With DFT-r2SCAN, we obtain for Y2Zn5Si (Cmcm, No. 63) a maximum ρλ over the transport axes of 47.9 ×10⁻¹⁶ Ω m².
With DFT-r2SCAN, we obtain for NiAuBi (F-43m, No. 216) a formation energy per atom of 0.06 eV per atom.